DFT results

compound & space group & case & theory & remark & result \\
\hline
Rb$_2$AgRhCl$_6$(110) slab & Fm$\bar{3}$m, No. 225 & 10.5 Å thick film & DFT-PBEsol & - & γ$_{surf}$ 0.28 J/m2 \\
SrAg2SeTe & P3m1 & (11-20) surface, 6.8 Å film & DFT-r2SCAN & - & γ$_{surf}$ 0.44 J/m2 \\
TiTaNbRh(110) slab & P4mm, No. 99 & 4.5 Å thick film & mBEEF & doubtful: it includes the strain energy of another functional's geometry & γ$_{surf}$ 2.18 J/m2 \\
RuAgCu2 & P3m1 & - & DFT-r2SCAN & doubtful & lowest Γ-point phonon frequency excluding acoustic modes (imaginary reported as negative) 61.54 1/cm \\
B2 IrAl & Pm-3m & Mn substituting for Ir, 1 in 16 & DFT-r2SCAN & - & lattice parameter a 2.986 Å; average distance from the dopant site to its 8 nearest neighbors 2.513 Å; lattice volume change on a per-atom basis -0.894 % \\
Pt$_9$CuSn$_2$ & P4/mmm, No. 123 & neutral copper-on-platinum antisite (site 3 of 4), supercell size: 24 atoms & DFT-r2SCAN & - & mean outward NN displacement Δr around the defect -0.031 Å; largest displacement of a host atom 0.055 Å \\
Hf2TiS4Se2 & - & neutral Se-on-S antisite (next to 2 Hf and 1 Ti) in a sheet, 27-atom cell & optPBE-vdW & - & E$_{vac}$ − E$_{CBM}$ 5.60 eV \\
YZnRhGe$_2$(100) slab & I$\bar{4}$m2, No. 119 & 8.0 Å thick film & DFT-HSE06 & doubtful & vacuum work function 3.66 eV \\